Simulation summary

AuGeAs in P3m1 was studied in DFT (r2SCAN) (remark: without LO-TO splitting), where its highest zone-center phonon frequency equals 149 cm-1. Within DFT (r2SCAN), K2NbSbO6 in Fm-3m (remark: without LO-TO splitting) is found to have a highest zone-center phonon frequency of 869 cm-1. Within DFT (r2SCAN), Hf6NiSb2 in P-62m (remark: without LO-TO splitting) is found to have a highest zone-center phonon frequency of 221 cm-1. Within GFN1-xTB (tight binding), Ga3AlBAs5 in Imm2 (remark: without LO-TO splitting) is found to have a highest zone-center phonon frequency of 520 cm-1.